Q: What does r²SCAN-D4//ωB97X-D3(BJ) give for the gas-phase dissociative ionization e⁻ + ScCl3(PMe3) → ScCl2(PMe3)⁺ + Cl + 2 e⁻ (remark: not checked against measurements)?
A: The 0 K thermochemical threshold energy is 11.14 eV.

Task: estimate the LC-ωPBE-D3(BJ)/SMD//B3LYP-D4 with no outer waters result for the aqueous conversion of [Co(NO3)3(H2O)3]⁻ (octahedral, quartet, ligand bound by 3 O) to [Co(NO3)3(H2O)]⁻ (capped trigonal prismatic, quartet, ligand bound by 6 O) (balanced by liquid water; ligand, in any protonation state: nitrate) (remark: not checked against measurements).
Answer: ΔG⦵ at 25 °C -17.7 kJ mol⁻¹

Q: What does DD-RSH-CAM give for a Zr-on-Al substitution (ZrAl) in Al₂AsSb in P4̄m2 (atomically ordered alloy)?
A: The Zr–As nearest-neighbour bond length for charge +1 is 2.60 Å, the off-center displacement of Zr (charge state +1) is 0.16 Å, the Zr–As nearest-neighbour bond length for charge 0 is 2.63 Å and the off-center displacement of Zr (charge state 0) is 0.34 Å.

Task: estimate the HSE06 ΔSCF on r²SCAN+rVV10 geometries result for a C atom (bonded to 3 H and Ga, and to Hf of the surface) of intact adsorbed GaMe3 on bare, unpassivated (001) surface of the monoclinic polymorph of HfO₂ (coverage = 0.95/nm2) (remark: its lab check passed, but had no case like this; the surface is metastable, as it has a lower form).
Answer: C 1s binding energy (referenced to the vacuum level of the adsorbate-free surface, calibrated to one measured line) 289.02 eV

Q: What does G0W0@ωB97X-D3(BJ)//ωB97X-D3(BJ) give for gaseous Co(CO)2(NO) (name: dicarbonyl(nitrosyl)cobalt) (remark: not checked against measurements; spin-contaminated)?
A: The ionization energy of occupied level 13, counted from the highest, degenerate levels grouped is 15.5 eV, the ionization energy of occupied level 14, counted from the highest, degenerate levels grouped is 15.9 eV, the ionization energy of occupied level 15, counted from the highest, degenerate levels grouped is 16.3 eV, the ionization energy of occupied level 16, counted from the highest, degenerate levels grouped is 16.5 eV, the ionization energy of occupied level 17, counted from the highest, degenerate levels grouped is 16.7 eV and the ionization energy of occupied level 18, counted from the highest, degenerate levels grouped is 17.2 eV.

Q: What does rev-vdW-DF2 give for TaH3(NH3)Cp2 adsorbed on N-terminated ε-TaN(10-11) (remark: an adsorbate's ring lies on the surface, and has nearly left its metal; some starts fell apart, so it may be short-lived)?
A: The q_ads (Bader) is -0.67 e, the work-function difference between the surface with and without the adsorbate, one adsorbate per 1.96 nm² is -0.71 eV and the upper end of the adsorbate's harmonic vibrational spectrum is 3440 1/cm.

Task: estimate the r²SCAN + one-dimensional multiphonon theory with HSE06 coupling result for Ni on La's site in hexagonal La2O3 in P-3m1 (net spin 3 μB at charge 0 and 2 μB at charge -1) (remark: the carrier changes its orbital on the way; from an extrapolated curve; such values missed their lab check badly, and real capture can be far faster).
Answer: direct multiphonon-emission cross section for conduction-band electron capture at room temperature, q = 0 1.3e-22 cm²

Task: estimate the HSE06 on r²SCAN geometries result for GaAs (F-43m) with P on 3.12% of the As sites (6.9×10²⁰ cm⁻³) (periodic array of neutral dopants, at the undoped r2SCAN lattice, no spin-orbit coupling) (remark: not checked against measurements).
Answer: rms electron–defect scattering matrix element of the dopant multiplied by supercell volume Ω, for q = 0.96 Å⁻¹ at 0.42 eV from the conduction band edge 12 eV Å³

Q: What does LAK on r²SCAN geometries give for InP (F-43m) with Mn replacing 3.12% of the In atoms (6.1×10²⁰ cm⁻³) (periodic neutral dopants, r2SCAN+rVV10 lattice of the undoped material, dopant site symmetry -43m, SOC not included) (remark: not checked against measurements)?
A: The energy of the lowest majority-spin VBM-derived level relative to the undoped VBM is -0.410 eV, the spectral weight of the lowest level of the split valence band edge (majority spin) is 21 %, the energy shift on doping of the second-lowest component of the split valence band maximum in the majority-spin channel is 0.251 eV and the spectral weight of the second-lowest VBM-derived level (majority spin) is 78 %.

Q: What does r²SCAN ΔSCF on r²SCAN+rVV10 geometries give for an O atom (in CHO; bonded to C, and to Si of the surface) of reacted HCOOH (split into OH (on Si) and CHO (on N and Si)) on clean (0001) surface of β-Si₃N₄ (coverage = 0.67/nm2) (remark: not checked against measurements; the surface is metastable, as it has a lower form; other products may be lower; less sure, as electrons probably drifted into a level that the hole pulls down)?
A: The O 1s binding energy shift relative to O bonded to C in gas-phase HCOOH is 0.19 eV and the final-state contribution to the O 1s core-level shift relative to O bonded to C in gas-phase HCOOH is -2.16 eV.

Task: estimate the LAK on r²SCAN geometries result for an In atom (bonded to 5 O; 3.50 Å from the defect) at an O vacancy (charge +2; the missing O was bonded to 2 In and 1 Ga; nearest metals Ga at 2.1 Å, In at 2.4 Å, In at 2.4 Å, Zn at 2.9 Å and In at 3.5 Å) in amorphous In-Ga-Zn oxide (In:Ga:Zn = 10:1:1) (remark: such values missed their lab check, which had only other elements; a learned potential made the glass; the sign means little, as η is near 1).
Answer: ¹¹⁵In quadrupole coupling C_Q (eQV_zz/h) -157 MHz

Q: What does ωB97M-V/SMD//B3LYP-D4 with no outer waters give for [Ce(C₂H₇O₇P₂)(H₂O)₆]2+ (solvent: water) (square antiprismatic, doublet, ligand bound by 2 phosphoryl O, protonated at alcohol O and phosphoryl O ×3; ligand, in any protonation state: 1-hydroxyethane-1,1-diphosphonate)?
A: The minimum Wiberg bond index between Ce and the ligand's phosphoryl O is 0.38, the max WBI(Ce–O_phosphoryl) to the ligand is 0.43, the lowest Ce–H2O bond order (Wiberg) is 0.29 and the maximum Ce–OH₂ Wiberg bond index is 0.32.

Task: estimate the DFT-HSE06 result for an O vacancy near the interface of orthorhombic HfO₂(100) on amorphous SiO₂ (o-HfO₂, d = 1.8 Å from interface 1, 3 Hf neighbours) (remark: one site in one model; the defect moves or rebonds away from this site; this method missed its lab check).
Answer: trap level Et(+2/0) referenced to EV of orthorhombic HfO₂ 4.97 eV, ε(+2/0) below the CBM of orthorhombic HfO₂ 1.06 eV, defect level (+2/0) above EV of a-SiO₂ 5.54 eV and E_CBM(a-SiO₂) − ε(+2/0) 1.93 eV

Task: estimate the RPBE//rev-vdW-DF2 result for the splitting of an adsorbed H₂ molecule into 2 H adatoms on Rh(100) (remark: not checked against measurements).
Answer: ΔEr (each adsorbed species calculated separately) -0.80 eV

Task: estimate the r²SCAN+rVV10//rev-vdW-DF2 result for the reaction MoCpN* + H* → MoN* + CpH* on Mo/N-terminated β-Mo2N(001) (remark: the same calculation in rev-vdW-DF2 missed its lab check; only an estimate, as no saddle converged).
Answer: activation energy relative to the separately adsorbed reactants 2.73 eV

Q: What does rev-vdW-DF2 give for Si-terminated PtSi(011) (axes b < a < c) with 7.6 Pt per nm² preadsorbed plus adsorbed atomic H (1.58 nm² surface supercell) (remark: the surface itself rearranges; the layer rearranges into a lower form than its reference)?
A: The q_ads (Bader) is -0.04 e, the ΔWF on adsorption is 0.01 eV and the upper end of the adsorbate's harmonic vibrational spectrum is 2126 1/cm.

Q: What does DFT-HSE06 give for Pt on Si's site next to Sb on Si's site in diamond cubic Si in Fd-3m (charge 0, spin 1/2, about Cs symmetry, nucleus: Si with 3 Si at 2.33 to 2.35 Å and 1 Sb at 2.53 Å, 4.07 Å from the atom with the most spin)?
A: The Voronoi spin population of the atom is 0.033 electrons, the PAW-sphere s spin population of the atom is 0.002 electrons, the spin-up minus spin-down p occupation in the atom's PAW sphere is 0.012 electrons and the Nd↑ − Nd↓ in the atom's PAW sphere is 0.001 electrons.

Q: What does DFT-r2SCAN give for an O atom (bonded to 4 In; to 3 In and 1 Ga without the defect; 3.28 Å from the defect) at interstitial H (charge -1; as H on metal; nearest metals In at 1.7 Å, In at 2.1 Å, In at 2.9 Å, Ga at 3.0 Å and In at 3.6 Å) in amorphous In-Ga-O with In:Ga = 3:1 (remark: not checked against measurements; a learned potential made the glass; usually not the lowest form at this charge; includes a lasting rearrangement of the glass; without the cell's charged background, about 0.2 eV higher per unit of positive charge; with the core hole its sign may differ)?
A: The initial-state chemical shift of the O 1s binding energy from its mean in the defect-free film is -0.07 eV and the initial-state O 1s core-level binding energy shift relative to the same atom in the defect-free structure is -0.05 eV.

Task: estimate the DFT-HSE06 result for wurtzite ZnS with Ca on 4.17% of the cation sites (stress-free, one quasi-random Zn46Ca2S48 cell, single domain) (remark: not checked against measurements).
Answer: d33 piezoelectric coefficient 3.1 pm/V, d31 piezoelectric coefficient -1.7 pm/V, d15 piezoelectric coefficient -4.1 pm/V and clamped-film piezoelectric coefficient d33,f along c 1.92 pm/V

Q: What does DFT-r2SCAN give for a vacancy of Ga in zinc-blende GaP in F-43m (net spin 3 μB at charge 0 and 2 μB at charge -1) (remark: the spin is unsure; such energies were too low in their lab check)?
A: The Eem^vert (e⁻ capture, initial q = 0) is 1.32 eV, the vertical optical transition energy for electron ionization at q = -1 is 1.73 eV, the vertical emission energy for radiative hole capture at charge state -1 is 0.12 eV and the vertical photoionisation energy for hole release from charge state 0 is 0.53 eV.

Task: estimate the LAK on r²SCAN geometries result for an O atom (bonded to 3 In and 1 Zn; 2.64 Å from the defect) at interstitial H (charge +1; as a hydroxyl; nearest metals Zn at 2.4 Å, Ga at 2.6 Å, Zn at 2.6 Å, Zn at 2.7 Å and In at 2.8 Å) in In-Ga-Zn oxide (amorphous, 5:1:6 metal atomic ratio) (remark: such values missed their lab check; a learned potential made the glass).
Answer: ¹⁷O quadrupole coupling constant (C_Q) 3.85 MHz

Q: What does spin-polarized r²SCAN+rVV10 on geometries relaxed without spin give for a shorted capacitor of tetragonal (P4mm) PbZr0.5Ti0.5O3 (001) between VN(001) electrodes (17 cation planes thick, ending in PbO, ordered alloy, rock-salt VN strained to fit the film, abrupt single-domain model) (remark: the same calculation in r2SCAN+rVV10 missed its lab check; carriers spilled into the film in r2SCAN+rVV10, so barriers and fields reflect a pinned band edge, not the interface; includes any change in the interface's bonding)?
A: The switching-induced shift of the electron injection barrier (P away from minus toward the electrode) is -0.68 eV.

Q: What does HSE06 on HSE06+D3(BJ) geometries give for an O atom (bonded to 3 Hf at 2.00 to 2.18 Å; 2.4 Å from the defect's centre; 4.1 Å into the amorphous HfO2 from the interface) at an O vacancy (charge +1; spin moment 1 μB; 3.2 Å into the amorphous HfO2 from the interface) in a stack of a-HfO₂/1L-WS₂ heterostructure (remark: one small model of the interface)?
A: The ground-state O partial charge from intrinsic atomic orbitals is -0.77 e.

Q: What does DFT-HSE06 give for the Ca–Cl complex (CaZr–ClO) in monoclinic O₂Zr in P2₁/c (charge -2, spin 1/2, on the O site with 3 Zr at a mean 2.09 Å, about C1 symmetry, nucleus: O with 4 Zr at 2.16 to 2.29 Å, 3.75 Å from the atom with the most spin)?
A: The ¹⁷O A-tensor eigenvalue of smallest magnitude is 1.49 MHz, the ¹⁷O principal hyperfine coupling constant (middle by magnitude) is 1.67 MHz, the largest-magnitude principal value of the ¹⁷O hyperfine tensor is -5.60 MHz and the core correction A1c to the ¹⁷O Fermi-contact hyperfine coupling is 1.53 MHz.

Task: estimate the LAK on r²SCAN geometries result for an O atom (bonded to 4 Zn; 3.83 Å from the defect) at interstitial H (charge -1; as a hydroxyl; nearest metals Zn at 2.4 Å, Zn at 2.5 Å, Zn at 2.7 Å, Zn at 2.8 Å and In at 2.8 Å) in amorphous In-Zn oxide (In:Zn = 1:5) (remark: such values missed their lab check; a learned potential made the glass; it may ionize in a larger cell; metals trap two of the electrons, and in HSE06 such forms are almost never as stable as charge +1; includes a lasting rearrangement of the glass).
Answer: ¹⁷O quadrupole coupling constant (C_Q) 3.02 MHz

Task: estimate the HISS result for an interstitial H atom near the interface of Si₃N₄ with GaN(11̄00) (z = 1.3 Å into a-Si₃N₄ (z = 0 at interface 2), nearest bonded atoms 1 N at q = +1 and 1 Si at q = -1) (remark: one site in one model; one charge is only metastable; its depth differs with its charge; the same calculation in HSE06 missed its lab check).
Answer: defect transition level (+1/-1) above EV of GaN 4.24 eV

Q: What does DFT-HSE06 give for V_N near the Al₂SiO₅/GaN(0001) interface (6.1-Å depth in GaN relative to interface 2, (0001̄) (N-polar) GaN face adjoining Al₂SiO₅, bonded to 4 Ga atoms) (remark: one site in one model; a metastable level; not converged with the cell's size; an unsure charge correction; this method missed its lab check)?
A: The defect transition level (+3/+2) above EV of GaN is 1.05 eV, the thermodynamic transition level (+3/+2), energy below the conduction band edge of GaN is 2.16 eV, the defect level (+3/+2) above EV of a-Al₂SiO₅ is 2.00 eV and the E_CBM(a-Al₂SiO₅) − ε(+3/+2) is 3.72 eV.

Q: What does PBE0-D3(BJ)//ωB97X-D3(BJ) (ωB97X-V for some structures) give for the pre-reaction complex of the gas-phase ligand exchange WH₃(O)F + AlH₃ → WH₄(O) + AlH₂F (singlet spin state) (remark: not checked against measurements)?
A: The enthalpy at 298 K with respect to the infinitely separated reactants is -134.2 kJ mol⁻¹.

Q: What does rev-vdW-DF2 give for CH₃CCHCCH₂_ads → CH₃CCHCCH_ads + H_ads on aluminum-terminated Ni₂Al₃(101̄1) (remark: not checked against measurements)?
A: The ΔEr (each adsorbed species calculated separately) is -0.05 eV.

Q: What does r²SCAN with half a core hole give for an O atom (neighbours Ga at 1.92 Å (which has 4 O), Zn at 1.95 Å (4 O), Ga at 2.00 Å (5 O), Ga at 2.01 Å (4 O); 2.87 Å from the defect) at an O vacancy (charge 0; the missing O was bonded to 2 Ga; nearest metals Ga at 1.7 Å, Ga at 1.7 Å, Zn at 2.7 Å, Ga at 2.9 Å and Zn at 3.1 Å) in In-Ga-Zn oxide (amorphous, 1:4:1 metal atomic ratio) (remark: such values missed their lab check; a learned potential made the glass)?
A: The chemical shift of the O K absorption edge onset vs. the same atom with the defect absent is -0.34 eV and the shift in the center of gravity of the O K-edge absorption relative to the same atom without the defect is 0.03 eV.

Task: estimate the transition-state theory on RPBE with r²SCAN+rVV10's prefactor result for an isolated Ru adatom on one Zn layer pseudomorphic with Cu(100) (remark: not checked against measurements; the adatom is metastable, as it's lower once it enters or rearranges the surface; the adatom is partly embedded, or the surface buckles under it; functionals disagree on its spin; the added element's arrangement is assumed).
Answer: single-path hopping rate in the most favourable direction at 25 °C 43000 s⁻¹, single-path hopping rate in the most favourable direction at 100 °C 1.7e+06 s⁻¹, single-path hopping rate in the most favourable direction at 250 °C 1.1e+08 s⁻¹ and single-path hopping rate in the most favourable direction at 400 °C 1.1e+09 s⁻¹

Q: What does DFT-PBEsol give for the band of the symmetric Ti-O stretch of O bonded to three Ti (mixed with the symmetric Ti-O stretch of OH bonded to three Ti; the higher in wavenumber of 2 such; one mode per cell) on TiN(111) with the next N layer sites fully taken by O and one third of the O capped with H (0.9 nm² supercell) (remark: such values missed their lab check in r2SCAN+rVV10; an idealized termination)?
A: The wave number (harmonic) is 611 1/cm.